Simulation summary

| Formula | Symmetry | Case | Functional | Result |
|---|---|---|---|---|
| SnTe | Cmcm | -0.5% uniaxial strain along [100] | rev-vdW-DF2 | maximum distance from Te to its first-shell neighbors 3.206 angstrom; average transverse strain 0.174 % |
| Sb2SeTe2 | C2/m | +1% (001) biaxial strain | GGA-PBEsol | maximum distance from Te to its first-shell neighbors 3.186 angstrom; strain perpendicular to the (001) plane -0.842 % |
| Ge5STe4 | Cm | +1.2% (001) biaxial strain | r²SCAN | maximum distance from Te to its first-shell neighbors 3.403 angstrom; strain perpendicular to the (001) plane -0.971 % |
| W4Se7Te | Pm | -1.6% (001) biaxial strain | r2SCAN+D3(BJ) | maximum distance from Te to its first-shell neighbors 2.698 angstrom; strain perpendicular to the (001) plane 0.713 % |
| AuAgTe4 | P2/c | +1.5% uniaxial strain along [010] | r²SCAN | maximum distance from Te to its first-shell neighbors 3.397 angstrom; average transverse strain -0.325 % |
| Mo4S5Te3 | Pm | +2% uniaxial strain along [010] | PBE+D3(BJ) | maximum distance from Te to its first-shell neighbors 2.711 angstrom; average transverse strain -0.374 % |
| LaTe3 (lanthanum tritelluride) | Cmcm | - | PBE+D3(BJ) | maximum distance from Te to its first-shell neighbors 3.391 angstrom |
| Ge4SSeTe2 | Pm | -2% (001) biaxial strain | rev-vdW-DF2 | maximum distance from Te to its first-shell neighbors 2.860 angstrom; strain perpendicular to the (001) plane 1.038 % |
| Bi4Sb2Te9 | C2/m | -1.5% uniaxial strain along [010] | PBE+D3(BJ) | maximum distance from Te to its first-shell neighbors 3.235 angstrom; average transverse strain 0.494 % |
| VPtTe4 | P2/m | -2% (001) biaxial strain | PBE+D3(BJ) | maximum distance from Te to its first-shell neighbors 2.743 angstrom; strain perpendicular to the (001) plane 2.209 % |
| WMo3S6Te2 | Imm2 | +1.5% biaxial strain in the (010) plane | r2SCAN+D3(BJ) | maximum distance from Te to its first-shell neighbors 2.713 angstrom; strain perpendicular to the (010) plane -0.609 % |
| Hg4SeTe2S | Aem2 | -0.75% (001) biaxial strain | GGA-PBEsol | maximum distance from Te to its first-shell neighbors 2.813 angstrom; strain perpendicular to the (001) plane 1.092 % |
| Ge8S2Se5Te | Pm | -2% [100] uniaxial strain | rev-vdW-DF2 | maximum distance from Te to its first-shell neighbors 2.789 angstrom; average transverse strain 0.666 % |
| ZrTe5 (zirconium pentatelluride) | Cmcm | - | PBE+D3(BJ) | maximum distance from Te to its first-shell neighbors 3.503 angstrom |
| HfPtTe4 | P2/m | pressurized to 1 GPa | r2SCAN+D3(BJ) | maximum distance from Te to its first-shell neighbors 2.873 angstrom; ΔV/V0 -3.415 % |
| SnPtTe4 | P2/m | +1.2% [010] uniaxial strain | GGA-PBEsol | maximum distance from Te to its first-shell neighbors 2.992 angstrom; average transverse strain -0.414 % |
| Tl2SnTe3 | C2/m | -1.2% (001) biaxial strain | rev-vdW-DF2 | maximum distance from Te to its first-shell neighbors 2.838 angstrom; strain perpendicular to the (001) plane 0.879 % |
| InGaSTe | Pmn21 | - | GGA-PBEsol | maximum distance from Te to its first-shell neighbors 2.690 angstrom |
| WSeTe | Cm | +1.6% (001) biaxial strain | rVV10 | maximum distance from Te to its first-shell neighbors 2.771 angstrom; strain perpendicular to the (001) plane -0.659 % |
| Pt4S3Se4Te | Pm | +2% (001) biaxial strain | rev-vdW-DF2 | maximum distance from Te to its first-shell neighbors 3.330 angstrom; strain perpendicular to the (001) plane -1.929 % |
| Pb5Se3Te2 | C2/m | -2.4% biaxial strain in the (0001) plane | r²SCAN | maximum distance from Te to its first-shell neighbors 3.221 angstrom; strain perpendicular to the (0001) plane 2.491 % |
| marcasite FeTe2 | Pnnm | -1% uniaxial strain along [010] | GGA-PBE | maximum distance from Te to its first-shell neighbors 2.567 angstrom; average transverse strain 0.156 % |
| Cd4SeTe3 | Pmm2 | -1.5% (100) biaxial strain | r²SCAN | maximum distance from Te to its first-shell neighbors 2.826 angstrom; strain perpendicular to the (100) plane 1.480 % |
| Cd2HgSTe2 | Imm2 | -0.8% [001] uniaxial strain | r²SCAN | maximum distance from Te to its first-shell neighbors 2.821 angstrom; average transverse strain 0.323 % |